Calculations on PdSi2 (Fm-3m) with MS0 yield a volume of 15.9 Å³ per atom.

With DFT-HSE06, we obtain for Ag₃AuTeSe (R3, #146) a calculated band gap of 0.99 eV.

With MACE-MPA-0 (machine-learned potential), we obtain for HgAl4As4S (R3m) (remark: without LO-TO splitting) a top optical phonon of 410 cm⁻¹.

As measured, As2O3 (claudetite) has a refractive index of 1.92 (at 589 nm, anisotropic crystal). As measured, As2O3 (claudetite, P21/c) has a size of the birefringence of 0.14 (greatest minus least index). Calculations on As2O3 (P31c) with DFT-PBEsol yield a lowest optical phonon at the zone centre (negative if imaginary) of 53.89 cm⁻¹, a mean electronic relative permittivity of 4.523, a long-wavelength refractive index (mean over directions) of 2.127 and a birefringence (extraordinary less ordinary index) of 0.311.

Calculations on Ga₃P₂Sb (I4̄m2, #119) (3 GPa) with PET-MAD-S 1.6+D3(BJ) (machine-learned potential) yield a mean lattice thermal conductivity at 300 K of 27.33 W/(m K), a lattice thermal conductivity across the c axis at 300 K of 31.12 W/(m K) and a mean lattice thermal conductivity at 300 K with a single isotope of each element of 28.50 W/(m K).

Calculations on CaPt₂Ge₂ (I4/mmm, #139) with DFT-r2SCAN yield a density of states within about 0.2 eV of the Fermi level of 0.468 states/eV per atom, a Drude plasma energy (mean over directions) of 5.594 eV, a Drude plasma energy (in the basal plane) of 5.691 eV, a Drude plasma energy (along c) of 5.395 eV, a resistivity times mean free path, ρλ (mean over directions) of 11.18 10⁻¹⁶ Ω m² and a resistivity times mean free path, ρλ (in the basal plane) of 10.30 10⁻¹⁶ Ω m².

With vdW-DF2, we obtain for Ga2TeS4 (C2/m) (remark: without LO-TO splitting) a top optical phonon of 360 cm⁻¹.

Calculations on MoP (P-6m2) (+1.5% biaxial strain in the (0001) plane) with DFT-r2SCAN yield a strain normal to the (0001) plane of -0.858 %.